First-principles data

We ran DFT-r2SCAN on the recoil ejection of O from the surface of α-cristobalite SiO2(101) with 4.9 F per nm² (kick 50° from the outward normal at a random open azimuth to the O atom, which has 2 O-Si bonds to the surface and lies 1.42 Å below the highest atom, 1.63 nm² cell at 0 K) and found that its mean length of its O-Si bonds to the surface (before the kick) is 1.61 Å, its Bader charge of the kicked O (before the kick) is -1.61 e and its mean Bader charge of the Si bonded to it (before the kick) is 3.24 e.